Computed values

* monoclinic zirconia [P2₁/c], (Ta_Zr–Si_Zr) defect complex, charge 0, spin 1/2, about C1 symmetry, nucleus: O with 3 Zr at 2.07 to 2.17 Å, 2.8 Å from the atom with the most spin: r2SCAN on HSE06 geometries (remark: this charge is never the stable one; in a test radical the isotropic part was over 25% off the all-electron value) isotropic ¹⁷O hyperfine coupling a -28.9 MHz, axial ¹⁷O hyperfine coupling b (A∥ = a + 2b) -2.68 MHz
* monoclinic HfO2 [P21/c], Mg on Hf's site next to Ta on Hf's site, charge 0, spin 1/2, about C1 symmetry, nucleus: O with 3 Hf at 2.04 to 2.18 Å, 2.73 Å from the atom with the most spin: r2SCAN on HSE06 geometries (remark: this charge is never the stable one; in a test radical the isotropic part was over 25% off the all-electron value) isotropic ¹⁷O hyperfine coupling a -12.4 MHz, axial ¹⁷O hyperfine coupling b (A∥ = a + 2b) -10.0 MHz
* alpha-alumina [R3̄c], (Zn_Al–C_Al) defect complex, charge +2, spin 1, about C1 symmetry, nucleus: O with 2 Al at 1.86 to 1.90 Å and 1 Zn at 1.96 Å, with the most spin: HSE06 isotropic ¹⁷O hyperfine coupling a -26.5 MHz, axial ¹⁷O hyperfine coupling b (A∥ = a + 2b) -60.2 MHz, quadrupole coupling eQVzz/h of ¹⁷O -12.9 MHz, field-gradient asymmetry η 0.03, net spin on the atom (in its Voronoi cell) 0.787 electrons, net s spin on the atom (in its PAW sphere) 0.012 electrons